crystal & symmetry & case & method & remark & result \\
\hline
Br2Fe2O5Sr3 & I4/mmm & (001)-plane biaxial strain: +1.5% & PBE+D3(BJ) & not the ground state & computed band gap 0.00 eV \\
MoS4W & P-6m2 & (0001)-plane biaxial strain: +1% & PET-MAD-S 1.6+D3(BJ) (machine-learned potential) & without LO-TO splitting & highest zone-center phonon frequency 437 cm-1 \\
Co3Cu3Sb2 & P4mm & - & GGA-PBEsol & - & formation energy 0.10 eV/atom \\
Ba2BiO6Ta & P4/mmm & - & SevenNet-l3i5 (machine-learned potential) & - & formation energy -2.39 eV/atom \\